Calculated properties

compound & space group & system & theory & result \\
\hline
Co-Al compound CoAl5 & I4/mcm, tetragonal & - & DFT-r2SCAN & strain at ultimate tensile strength (UTS) 12 %; theoretical tensile strength along c 11.91 GPa \\
magnesium gallium titanium oxide Mg2Ga2Ti2O9 & P-3c1, trigonal & spin-unpolarized & r2SCAN+U+rVV10 & ΔEf -2.87 eV atom⁻¹ \\
CaY2Se4 & P2/m & - & DFT-HSE06 & calculated minimum vertical gap between the valence and conduction bands 1.98 eV \\
thallium magnesium fluoride & Pm-3m, cubic & - & DFT-r2SCAN & shear modulus 42 GPa; elastic modulus 108 GPa \\
Al2 C1 S1 & R-3m, rhombohedral & - & r2SCAN+rVV10 & ΔEf -0.73 eV atom⁻¹ \\
rubidium hexafluoroantimonate & R-3, rhombohedral & - & DFT-r2SCAN & shear modulus 10 GPa; elastic modulus 25 GPa \\
L21 Cu2TiIn & - & (111) surface plane & DFT-r2SCAN & γ_surf 1.65 J/m^2 \\
O4 Te1 Zn1 & F-43m, cubic & - & DFT-r2SCAN & magnetic moment 0.00 μB/atom \\
Eu2ZnGe3 & P63/mmc & (10-14) surface & DFT-r2SCAN & γ_surf 0.81 J/m^2 \\
Cu2HgBr4 & I-42m & - & r2SCAN+rVV10 & calculated density 5.83 g/cm3; signed distance to the hull of all other phases (positive above) 39 meV per atom; cohesive energy Ec 2.54 eV atom⁻¹ \\
C1 F2 O3 S2 & P3121, trigonal & - & G0W0@r2SCAN & calculated lowest direct energy gap at the G0W0 level including spin–orbit interaction 5.82 eV; lowest direct bandgap relative to the fundamental bandgap (one-shot GW with spin-orbit interaction) 0.09 eV \\
Cd3 Se4 Te1 Zn2 & Imm2, orthorhombic & (100) surface plane & r2SCAN+rVV10 & E_vac − E_VBM 5.89 eV \\
AgZn2GaSe4 & I-42m & - & DFT-HSE06 & ΔEf -0.72 eV atom⁻¹ \\
indium tin selenide In2SnSe & I-42d, tetragonal & - & DFT-HSE06 & Young's modulus calculated with HSE06 46 GPa; HSE06 shear modulus G 18 GPa; bulk modulus 34.4 GPa \\
CaIn3 & Pm-3m & - & revTPSS & mean atomic volume 24.8 Å³/atom \\
Ba1 F1 P1 Zn1 & P4/nmm, tetragonal & - & DFT-r2SCAN & magnetic moment 0.00 μB/atom \\
Ruddlesden-Popper Sr3Fe2O6 & - & - & UppASD on a fit to orders in HSE06 & antiferromagnetic ordering temperature T_N taken for the spin dynamics 453 K; frequency of the highest-energy spin-wave excitations at 300 K 15.2 THz; linewidth of the highest-frequency magnons at 300 K 1.8 THz \\
rubidium pentasulfide & P212121, orthorhombic & - & DFT-HSE06 & calculated minimum vertical gap between the valence and conduction bands 2.85 eV \\
La-Co-Al compound LaCoAl4 & Pmma, orthorhombic & temperature: 300, doping: 20 & r2SCAN with spin-orbit coupling & electron m*_cond at n = 10²⁰ cm⁻³ and 300 K 0.95 m₀; conductivity effective mass at a hole concentration of 10²⁰ cm⁻³ and 300 K 0.38 m₀ \\
Nb-Pd-Pt compound Nb6PdPt & Pm-3, cubic & - & r2SCAN+DMFT at 600 K with a fixed double counting & magnetic-ion share of the DMFT DOS at the gap edge where that share is smaller (0 if gapless or if a wide band sets the gap) 0.00 % \\
orthorhombic vanadium(III) phosphate & Cmcm, orthorhombic & - & DFT-r2SCAN & bulk elastic modulus 119 GPa \\
Gd3 O3 Sb1 & C2/m, monoclinic & - & DFT-HSE06 & calculated Eg 1.11 eV \\
iron aluminum germanide Fe14AlGe & Cmmm, orthorhombic & - & DFT-r2SCAN & ΔEf -0.05 eV atom⁻¹ \\
Ge1 Mo1 O2 & P2/c, monoclinic & - & r2SCAN+U & shear modulus 28 GPa; elastic modulus 78 GPa \\